First-principles data

copper [#225], kink in a step parallel to the [011] direction on the (100) facet, derived from the unreconstructed high-index (29 -5 3) face with one kink every 10.1 Å and 9.1 Å wide terraces | RPBE on rescaled PBEsol geometries (remark: the same calculation in r2SCAN+rVV10 missed its lab check; not converged with the slab's thickness or the k-mesh) | energy cost of forming a single kink 103 meV | estimated mean kink–kink distance for noninteracting thermal kinks at T = 25 °C 7.3 nm | estimated mean kink–kink distance for noninteracting thermal kinks at T = 200 °C 1.8 nm | estimated mean kink–kink distance for noninteracting thermal kinks at T = 400 °C 1.0 nm
gas-phase ligand exchange Rh(CH2CHCHCH2)Cp + AlCl3 → Rh(CH2CHCHCH2)Cl + AlCpCl2 | ωB97X-D3(BJ) | TS entropy at 298 K and 1 bar relative to separated reactants (singlet pathway, step 1 of 2) -183.0 J/(mol K) | ΔZPVE (TS minus isolated reactants, singlet PES, step 1 of 2) 1.2 kJ/mol
4H-silicon carbide, point defect Cl_C, 4H, charge state +2, S = 1/2, hexagonal C site, approximately Cs symmetry | r²SCAN on HSE06 geometries | total carbon spin population 0.27 electrons | total chlorine spin population 0.02 electrons | total silicon spin population 0.71 electrons
a free-standing (011) film of 6 cation layers cut from polar orthorhombic (Pca21) ZrO2, polar axis c, 1×2 cell, with 1 × (O²⁻ added on the positive face and O²⁻ taken off on the negative face) per 76 Å² cell | r²SCAN+rVV10 (remark: not checked against measurements) | mean cation–O bond length for 2-coordinate O on the negatively polarized surface 2.07 Å | mean atoms-in-molecules (AIM) charge per O atom bonded to 2 cations at the negative (P−) polar face -1.34 e | mean cation–O bond length for 3-coordinate O on the negatively polarized surface 2.16 Å | mean atoms-in-molecules (AIM) charge per O atom bonded to 3 cations at the negative (P−) polar face -1.32 e
reaction Ti(NH2)CpCl* → TiCp(NH)Cl* + H* on N/Ti-terminated TiN(100) | harmonic transition-state theory on RPBE//rev-vdW-DF2 | log10 k_f(200 °C) in s⁻¹ 2.5 | log10 k_f(300 °C) in s⁻¹ 4.2 | log10 k_f(400 °C) in s⁻¹ 5.5 | log₁₀(k_−1/s⁻¹), reverse step, per site with θ = 1 for each reacting adsorbate, T = 300 °C 6.6
the gas-phase dissociation CoCl2(SMe2) → CoCl2 + Me2S | ωB97M-V//ωB97X-D3(BJ) (remark: not checked against measurements) | bond dissociation energy at 0 K 0.97 eV
tantalum hemicarbide [#164], vacancy-assisted Al migration, substitutional on the Ta site, paired with V_Ta | HSE06 on r²SCAN geometries (remark: not checked against measurements; a hybrid on so coarse a k-mesh is unreliable in a metal; activation energies built on it missed their lab check) | in-plane migration barrier, (001) plane 3.68 eV
non-crystalline Ga2O3, Ga atom (bonded to 4 O; to 5 O without the defect; 2.23 Å from the defect) at an O vacancy (charge 0; the missing O was bonded to 3 Ga; nearest metals Ga at 1.5 Å, Ga at 1.7 Å, Ga at 2.2 Å, Ga at 3.3 Å and Ga at 3.5 Å) | HSE06 on r²SCAN geometries (remark: such values missed their lab check; a learned potential made the glass) | ⁷¹Ga C_Q -22.8 MHz
aqueous conversion of [Sn(NO3)(H2O)3]⁺ (roughly square pyramidal, singlet, ligand bound by 2 O) to [Sn(NO3)(H2O)2]⁺ (pyramidal, with the ion at the apex, singlet, ligand bound by 2 O), balanced by liquid water; ligand, in any protonation state: nitrate | LC-ωPBE-D3(BJ)/SMD//B3LYP-D4 with no outer waters (remark: not checked against measurements) | ΔG° at 25 °C 3.0 kJ/mol
a-InGaZnO (In:Ga:Zn = 2:1:2), O atom (neighbours In at 2.07 Å (which has 5 O), Zn at 2.08 Å (4 O), In at 2.17 Å (5 O); 2.79 Å from the defect) at an O vacancy holding one H (charge +1; as H on metal; the missing O was bonded to 3 In and 1 Ga; nearest metals Ga at 1.9 Å, In at 2.2 Å, In at 2.4 Å, In at 2.5 Å and Ga at 3.4 Å) | LAK ΔSCF on r²SCAN geometries (remark: not checked against measurements; a learned potential made the glass; without the cell's charged background, about 0.2 eV higher per unit of positive charge) | core-electron binding energy shift ΔCEBE of O 1s from the O mean in the defect-free film -0.45 eV
the gas-phase reaction SnCp2 + H2O → SnCp(OH) + CpH | ωB97M(2)//PBE0-D3(BJ) (remark: not checked against measurements) | enthalpy change of the reaction at 298 K 27.7 kJ/mol
a-In-Ga-O (cation ratio In:Ga = 1:5), O atom (bonded to 1 In and 2 Ga; 3.94 Å from the defect) at an O vacancy (charge +2; the missing O was bonded to 1 In and 3 Ga; nearest metals In at 2.0 Å, Ga at 2.2 Å, Ga at 2.4 Å, Ga at 2.8 Å and Ga at 3.3 Å) | r2SCAN (remark: such values missed their lab check; a learned potential made the glass; includes a lasting rearrangement of the glass) | ¹⁷O quadrupole coupling constant (C_Q) 5.05 MHz | EFG asymmetry parameter η 0.21